Computed values

Si$_2$STe$_3$ (Cm) by HSE06+D3(BJ) => calculated band gap E$_g$ 1.09 eV
GaP$_2$ (Pa$\bar{3}$), at the lattice parameters of SiP$_2$ by HSE12s => calculated band gap E$_g$ 0.00 eV
Ga2S2Te (I41md), +1.5% uniaxial strain along [100] by HSE06 hybrid DFT => calculated band gap E$_g$ 3.03 eV
Al$_5$In$_2$As$_4$P$_3$ (R3m), +0.5% (0001) biaxial strain by PBE0+SOC => calculated band gap E$_g$ 2.18 eV
Zr4Mo4Al3Ga (Amm2) by HSE06 hybrid DFT => calculated band gap E$_g$ 0.00 eV
HgNa$_2$Se$_2$ (I4/mmm), -1.6% (001) biaxial strain by MN15 => calculated band gap E$_g$ 3.17 eV
Mg$_4$GeSiO$_8$ (P3m1), at the lattice parameters of Mg$_4$SnSiO$_8$ by HSE06 hybrid DFT => calculated band gap E$_g$ 5.50 eV
TiRu$_2$Nb (Fm$\bar{3}$m) by HSE06 hybrid DFT => calculated band gap E$_g$ 0.00 eV
TiBiO$_3$ (R$\bar{3}$c) by vdW-DF-cx => calculated band gap E$_g$ 0.00 eV
TiVP (P-62m) by HSE06 hybrid DFT => calculated band gap E$_g$ 0.00 eV
BaGeAs$_2$O$_8$ (C2/m) by evGW@r2SCAN => calculated band gap E$_g$ 6.77 eV
SnCdSe2 (Pmmn) by r2SCAN meta-GGA => calculated band gap E$_g$ 0.22 eV
Ge$_2$BiSbSe$_5$ (R3m) by r2SCAN+rVV10 (remark: doubtful: the gap is so narrow that the bands may be crossed or inverted) => calculated band gap E$_g$ 0.14 eV
CaCdZn2S4 (Amm2), +1.5% uniaxial strain along [100] by r2SCANh => calculated band gap E$_g$ 2.79 eV
AlFe$_2$Zr$_2$ (Immm), -3% [100] uniaxial strain by HSE06 hybrid DFT => calculated band gap E$_g$ 0.00 eV
Al$_2$BaGe$_2$O$_8$ (P$\bar{3}$) by DD-RSH-CAM => calculated band gap E$_g$ 8.58 eV